At the PW91 level, a (001)-oriented surface of rock-salt SnSe (space group #225) (14.9 Å film) (remark: doubtful: it includes the strain energy of another functional's geometry) shows a surface energy of 0.2 J/m2. According to GGA-PBEsol, a (110)-oriented surface of C11b WSi2 (4.5 Å film) (remark: doubtful: it includes the strain energy of another functional's geometry) has a surface energy of 2.5 J/m2. At the MACE-MPA-0 (machine-learned potential) level, a (110)-oriented surface of ordered CoGa0.5Al0.5 (space group #123) (8.0 Å film) shows a surface energy of 1.8 J/m2. According to PET-MAD-S 1.6 (machine-learned potential), a (11-20)-oriented surface of NbSi3C4 (space group #160) (4.7 Å film) has a surface energy of 2.5 J/m2.